Simulation summary

amorphous Ga-Zn oxide (Ga:Zn = 2:1), Zn atom (neighbours O at 2.01, 2.07 and 2.21 Å; H at 1.63 and 1.79 Å; nearest metal Ga at 2.95 Å; 1.63 Å from the defect) at an O vacancy holding two H (charge 0; as two H on metals; the missing O was bonded to 2 Ga and 2 Zn; nearest metals Zn at 1.7 Å, Ga at 2.0 Å, Ga at 2.2 Å, Zn at 2.4 Å and Zn at 3.5 Å) | LAK on r2SCAN geometries (remark: such values missed their lab check; a learned potential made the glass) | quadrupole coupling C_Q of ⁶⁷Zn: 8.1 MHz | field-gradient asymmetry η: 0.62
a-Ga-Zn-O (cation ratio Ga:Zn = 1:5), Zn atom (bonded to 4 O; to 3 O without the defect; 3.49 Å from the defect) at an O vacancy (charge 0; the missing O was bonded to 2 Ga and 1 Zn; nearest metals Ga at 1.6 Å, Ga at 1.8 Å, Zn at 2.5 Å, Zn at 3.0 Å and Zn at 3.4 Å) | LAK on r2SCAN geometries (remark: such values missed their lab check; a learned potential made the glass; the sign means little, as η is near 1) | quadrupole coupling C_Q of ⁶⁷Zn: 40.1 MHz
amorphous phase of In-Ga-Zn-O with 2:1:2 cation stoichiometry, Zn atom (bonded to 4 O; 2.88 Å from the defect) at interstitial H (charge +1; as a hydroxyl; nearest metals Zn at 2.5 Å, In at 2.6 Å, In at 2.7 Å, Zn at 2.9 Å and In at 3.1 Å) | HSE06 on r2SCAN geometries (remark: such values missed their lab check; a learned potential made the glass; the sign means little, as η is near 1) | quadrupole coupling C_Q of ⁶⁷Zn: 15.4 MHz
a-In-Zn-O (cation ratio In:Zn = 1:2), Zn atom (with a share of the trapped electrons; neighbours O at 1.90, 1.93, 1.96 and 2.20 Å; nearest metal Zn at 2.92 Å; 2.23 Å from the defect) at an O vacancy (charge 0; the missing O was bonded to 2 In and 2 Zn; nearest metals Zn at 2.1 Å, Zn at 2.2 Å, In at 2.3 Å, In at 2.6 Å and Zn at 3.3 Å) | LAK on r2SCAN geometries (remark: such values missed their lab check; a learned potential made the glass) | quadrupole coupling C_Q of ⁶⁷Zn: 33.1 MHz | field-gradient asymmetry η: 0.25
a-In-Zn-O (cation ratio In:Zn = 2:1), Zn atom (neighbours O at 2.03, 2.07, 2.19 and 2.21 Å; H at 1.65 Å; nearest metal Zn at 3.07 Å; 1.65 Å from the defect) at two interstitial H from a split H2 (charge 0; as one H on metal and a hydroxyl; the metals nearest to either H are Zn at 1.6 Å, Zn at 2.4 Å, In at 2.5 Å, Zn at 2.6 Å and In at 2.7 Å) | r²SCAN (remark: such values missed their lab check; a learned potential made the glass) | quadrupole coupling C_Q of ⁶⁷Zn: 14.9 MHz | field-gradient asymmetry η: 0.78
amorphous phase of In-Ga-Zn-O with 1:4:1 cation stoichiometry, Zn atom (bonded to 4 O; 3.69 Å from the defect) at interstitial H (charge -1; as H on metal; nearest metals Ga at 1.6 Å, Ga at 2.1 Å, In at 3.1 Å, Ga at 3.3 Å and Ga at 3.4 Å) | r²SCAN (remark: such values missed their lab check; a learned potential made the glass; usually not the lowest form at this charge; includes a lasting rearrangement of the glass) | quadrupole coupling C_Q of ⁶⁷Zn: -11.3 MHz | field-gradient asymmetry η: 0.53
amorphous phase of In-Ga-Zn-O with 1:1:2 cation stoichiometry, Zn atom (bonded to 4 O; 2.52 Å from the defect) at an O vacancy holding two H (charge +2; as one H on metal and a hydroxyl; the missing O was bonded to 2 In and 2 Zn; nearest metals Zn at 1.9 Å, In at 2.2 Å, In at 2.5 Å, Zn at 2.6 Å and Ga at 3.3 Å) | HSE06 on r2SCAN geometries (remark: such values missed their lab check; a learned potential made the glass) | quadrupole coupling C_Q of ⁶⁷Zn: 19.3 MHz
a-Ga-Zn-O (cation ratio Ga:Zn = 1:1), Zn atom (bonded to 5 O; 3.73 Å from the defect) at an O vacancy holding two H (charge 0; as two H on metals; the missing O was bonded to 2 Ga and 1 Zn; nearest metals Ga at 1.8 Å, Zn at 2.0 Å, Zn at 3.0 Å, Zn at 3.1 Å and Ga at 3.2 Å) | HSE06 on r2SCAN geometries (remark: such values missed their lab check; a learned potential made the glass; includes a lasting rearrangement of the glass; the sign means little, as η is near 1) | quadrupole coupling C_Q of ⁶⁷Zn: 16.6 MHz
amorphous phase of In-Ga-Zn-O with 2:1:3 cation stoichiometry, Zn atom (neighbours O at 1.95, 1.98 and 2.02 Å; H at 1.75 Å; nearest metal Zn at 3.11 Å; 1.75 Å from the defect) at interstitial H (charge -1; as H on metal; nearest metals Zn at 1.7 Å, In at 1.9 Å, Zn at 2.9 Å, Zn at 3.4 Å and Ga at 3.5 Å) | r²SCAN (remark: such values missed their lab check; a learned potential made the glass; usually not the lowest form at this charge; includes a lasting rearrangement of the glass) | quadrupole coupling C_Q of ⁶⁷Zn: 14.3 MHz | field-gradient asymmetry η: 0.74
amorphous InGaZnO4 (cooled at 270 K/ps), Zn atom (bonded to 4 O; to 5 O without the defect; 3.92 Å from the defect) at an O vacancy (charge +2; the missing O was bonded to 1 In, 1 Ga and 1 Zn; nearest metals Zn at 1.9 Å, In at 2.2 Å, Zn at 2.5 Å, Ga at 3.1 Å and Zn at 3.4 Å) | HSE06 on r2SCAN geometries (remark: such values missed their lab check; a learned potential made the glass; includes a lasting rearrangement of the glass) | quadrupole coupling C_Q of ⁶⁷Zn: 27.3 MHz
amorphous phase of In-Ga-Zn-O with 5:1:6 cation stoichiometry, Zn atom (with a share of the trapped electrons; neighbours O at 1.95, 1.96 and 2.05 Å; nearest metal Ga at 2.65 Å; 1.91 Å from the defect) at an O vacancy holding one H (charge -1; as H on metal; the missing O was bonded to 1 In, 1 Ga and 2 Zn; nearest metals Ga at 1.5 Å, Zn at 1.9 Å, In at 2.0 Å, Zn at 2.7 Å and Zn at 2.8 Å) | HSE06 on r2SCAN geometries (remark: such values missed their lab check; a learned potential made the glass; it may ionize in a larger cell; metals trap two of the electrons, and in HSE06 such forms are almost never as stable as charge +1) | quadrupole coupling C_Q of ⁶⁷Zn: -17.3 MHz | field-gradient asymmetry η: 0.55
amorphous phase of In-Ga-Zn-O with 3:2:1 cation stoichiometry, Zn atom (bonded to 3 O and 1 H; to 4 O without the defect; 1.69 Å from the defect) at interstitial H (charge -1; as H on metal; nearest metals Ga at 1.7 Å, Zn at 1.7 Å, Ga at 2.4 Å, In at 2.9 Å and In at 2.9 Å) | LAK on r2SCAN geometries (remark: such values missed their lab check; a learned potential made the glass; usually not the lowest form at this charge; the sign means little, as η is near 1) | quadrupole coupling C_Q of ⁶⁷Zn: 32.3 MHz
a-In-Zn-O (cation ratio In:Zn = 1:5), Zn atom (bonded to 4 O; 3.68 Å from the defect) at interstitial H (charge -1; as a hydroxyl; nearest metals Zn at 2.3 Å, Zn at 2.3 Å, Zn at 2.5 Å, Zn at 2.5 Å and In at 2.6 Å) | HSE06 on r2SCAN geometries (remark: such values missed their lab check; a learned potential made the glass; it may ionize in a larger cell; metals trap two of the electrons, and in HSE06 such forms are almost never as stable as charge +1) | quadrupole coupling C_Q of ⁶⁷Zn: 19.0 MHz
amorphous phase of In-Ga-Zn-O with 1:3:6 cation stoichiometry, Zn atom (bonded to 3 O; to 4 O without the defect; 1.77 Å from the defect) at an O vacancy (charge 0; the missing O was bonded to 4 Zn; nearest metals Zn at 1.6 Å, Zn at 1.8 Å, Zn at 1.8 Å, Zn at 2.9 Å and Zn at 3.1 Å) | HSE06 on r2SCAN geometries (remark: such values missed their lab check; a learned potential made the glass) | quadrupole coupling C_Q of ⁶⁷Zn: 23.1 MHz
amorphous In-Zn oxide (In:Zn = 1:1), Zn atom (bonded to 4 O at 1.87 to 2.19 Å), defect-free, quenched sample 6 | LAK on r2SCAN geometries (remark: such values missed their lab check; a learned potential made the glass) | quadrupole coupling C_Q of ⁶⁷Zn: 28.3 MHz
amorphous phase of In-Ga-Zn-O with 5:1:3 cation stoichiometry, Zn atom (bonded to 4 O; 3.71 Å from the defect) at an O vacancy with one H 2.4 Å away (charge -1; as H on metal; the missing O was bonded to 2 In, 1 Ga and 1 Zn; the metals nearest to the vacant site are In at 1.5 Å, In at 1.8 Å, Zn at 2.6 Å, Ga at 2.9 Å and Zn at 3.7 Å) | HSE06 on r2SCAN geometries (remark: such values missed their lab check; a learned potential made the glass; it may ionize in a larger cell; metals trap two of the electrons, and in HSE06 such forms are almost never as stable as charge +1) | quadrupole coupling C_Q of ⁶⁷Zn: -13.1 MHz
amorphous phase of In-Ga-Zn-O with 2:3:1 cation stoichiometry, Zn atom (bonded to 4 O at 1.90 to 1.97 Å), defect-free, melt-quenched sample 3 | r2SCAN with semicore states (remark: such values missed their lab check; a learned potential made the glass) | quadrupole coupling C_Q of ⁶⁷Zn: 25.8 MHz
a-Ga-Zn-O (cation ratio Ga:Zn = 1:2), Zn atom (bonded to 4 O; 3.76 Å from the defect) at an O vacancy with one H 2.6 Å away (charge -1; as H on metal; the missing O was bonded to 4 Zn; the metals nearest to the vacant site are Zn at 1.5 Å, Zn at 1.6 Å, Zn at 1.8 Å, Zn at 2.1 Å and Zn at 3.5 Å) | HSE06 on r2SCAN geometries (remark: such values missed their lab check; a learned potential made the glass; metals trap two of the electrons, and in HSE06 such forms are almost never as stable as charge +1) | quadrupole coupling C_Q of ⁶⁷Zn: 16.8 MHz
amorphous phase of In-Ga-Zn-O with 3:1:1 cation stoichiometry, Zn atom (bonded to 4 O; 2.79 Å from the defect) at an O vacancy holding one H (charge -1; as H on metal; the missing O was bonded to 3 In and 1 Ga; nearest metals Ga at 1.6 Å, In at 1.8 Å, In at 2.3 Å, In at 2.7 Å and In at 3.4 Å) | LAK on r2SCAN geometries (remark: such values missed their lab check; a learned potential made the glass; metals trap two of the electrons, and in HSE06 such forms are almost never as stable as charge +1) | quadrupole coupling C_Q of ⁶⁷Zn: -30.0 MHz
a-In-Zn-O (cation ratio In:Zn = 1:3), Zn atom (bonded to 4 O at 1.90 to 2.05 Å) (the higher in coupling of 2 such), defect-free, melt-quenched sample 6 | LAK on r2SCAN geometries (remark: such values missed their lab check; a learned potential made the glass) | quadrupole coupling C_Q of ⁶⁷Zn: 21.9 MHz
amorphous In-Ga-Zn oxide (In:Ga:Zn = 1:1:4), Zn atom (bonded to 4 O at 1.91 to 2.14 Å), defect-free, quenched sample 6 | r2SCAN with semicore states (remark: such values missed their lab check; a learned potential made the glass) | quadrupole coupling C_Q of ⁶⁷Zn: -22.1 MHz
amorphous phase of In-Ga-Zn-O with 4:1:1 cation stoichiometry, Zn atom (bonded to 4 O; 3.93 Å from the defect) at an O vacancy holding two H (charge 0; as two H on metals; the missing O was bonded to 3 In; nearest metals In at 2.1 Å, In at 2.2 Å, In at 2.2 Å, In at 3.0 Å and In at 3.4 Å) | r²SCAN (remark: such values missed their lab check; a learned potential made the glass) | quadrupole coupling C_Q of ⁶⁷Zn: -18.0 MHz | field-gradient asymmetry η: 0.55
amorphous phase of In-Ga-Zn-O with 2:1:1 cation stoichiometry, Zn atom (bonded to 4 O; 2.68 Å from the defect) at interstitial H (charge -1; as H on metal; nearest metals In at 1.8 Å, In at 1.9 Å, Zn at 2.7 Å, Zn at 3.0 Å and In at 3.2 Å) | r²SCAN (remark: such values missed their lab check; a learned potential made the glass; usually not the lowest form at this charge) | quadrupole coupling C_Q of ⁶⁷Zn: -29.6 MHz | field-gradient asymmetry η: 0.24